DFT results

Task: estimate the PBE+D3(BJ) result for AuAlSe2 (Pmn2_1, No. 31) (+2.4% uniaxial strain along [100]).
Answer: hole effective mass mh* harmonically averaged over directions 0.267 m₀, E_strain 2.963 meV/atom and applied uniaxial stress (σ > 0 for tension) 1.705 GPa

Task: estimate the DFT-HSE06 result for a 2D form of SnSSe (remark: doubtful).
Answer: ionization energy 6.3 eV

Q: What does DFT-PBEsol give for HfMoSi (P3m1, No. 156)?
A: The calculated density is 9.631 g/cm^3, the mean nearest-neighbour distance is 2.533 angstrom, the cell parameter a is 3.291 angstrom, the c is 5.560 angstrom and the ⟨dNN⟩ (Si site, 6-fold coordination) is 2.573 angstrom.

Task: estimate the DFT-PBE result for Sc2InAl2N5 (R-3m) (+4.5% shear strain between [11-20] and [1-100]) (remark: doubtful).
Answer: hole effective mass mh* harmonically averaged over directions 0.946 m₀